Simulation summary

- aqueous [Si(C6H4O2)2(OH)]⁻, trigonal bipyramidal, singlet, ligand bound by 4 phenolic O; ligand, in any protonation state: catecholate: B3LYP-D4/C-PCM with no outer waters highest harmonic frequency 3809 cm-1
- TaSi2(10-12) slab containing one Si_Ta antisite defect 4.2 Å from its Si-terminated surface: BEEF-vdW on rescaled rev-vdW-DF2 geometries (remark: the same calculation in rev-vdW-DF2 missed its lab check on pure metals) E_sub (Si replacing Ta, solid Si and Ta as references) 4.05 eV
- gaseous W(tBu)Cl5, name: (tert-butyl)pentachlorotungsten: ωB97M-V//ωB97X-D3(BJ) W 5d AO contribution to the excess-electron MO (optimized anion) 67 %, Cl 3p AO contribution to the excess-electron MO (optimized anion) 29 %, excess-electron orbital RMS radius (optimised anion) 1.7 Å
- CH3NCH2(ads) on Mo(110): rev-vdW-DF2 (remark: this method missed its lab check) adsorption energy (negative values indicate binding) -2.67 eV, ΔE_form with CH4, NH3 and H2 gases as the energy reference 0.44 eV
- Pt in Fm-3m, No. 225, hydrogen interstitial migration: r²SCAN+rVV10 on rescaled r²SCAN geometries (remark: the same calculation in r2SCAN missed its lab check on activation energies; run without spin, though r2SCAN would give the crystal moments) migration barrier for 3D diffusion without ZPE correction 0.11 eV, Em for 3D diffusion (incl. r2SCAN ZPE) 0.09 eV
- InGaZnO4 (amorphous, quench rate = 270 K/ps), In atom (bonded to 5 O; 3.62 Å from the defect) at an O vacancy holding two H (charge 0; as two H on metals; the missing O was bonded to 2 Ga and 1 Zn; nearest metals Zn at 1.8 Å, Ga at 2.0 Å, Ga at 2.2 Å, In at 3.6 Å and Zn at 3.7 Å): HSE06 on r²SCAN geometries (remark: such values missed their lab check, which had only other elements; a learned potential made the glass; includes a lasting rearrangement of the glass) ¹¹⁵In NQCC (C_Q) -260 MHz
- interstitial O at the Σ3 (112)[1-10] symmetric tilt grain boundary in fluorite CoSi2, Γ = 1/1.04 atoms/nm²: RPBE (remark: not checked against measurements; the fracture surfaces are metastable) solute-induced change in the work of separation per solute atom in the Rice-Wang model, solute staying where cleavage leaves it (negative = embrittling) -1.00 eV
- NiScP in Pnma, No. 62, geometry optimized at the r²SCAN level, axis convention b < a < c: HSE06 + Boltzmann transport with a constant relaxation time (remark: the same calculation in r2SCAN missed its lab check on Hall coefficients for a constant mean free path; its Fermi surface is small, so slight doping could change this greatly; this method found a gap on its coarse mesh, which may be false; the mean Hall coefficient's sign depends on the scattering that is assumed; so anisotropic that a polycrystal's value can lie far from the mean) ordinary RH at 295 K (H ∥ a, low-field limit, negative if electron-like) -681 ×10⁻¹⁰ m³/C, initial slope dρ_H/dB of the ordinary Hall resistivity for B ∥ b at 295 K (negative if electron-like) 325 ×10⁻¹⁰ m³/C, ordinary weak-field Hall coefficient at 295 K with the field along the c axis (negative for electron-like carriers) 1180 ×10⁻¹⁰ m³/C, ordinary Hall coefficient R0 in the weak-field limit at 295 K, averaged over directions (negative for electron-like carriers) 275 ×10⁻¹⁰ m³/C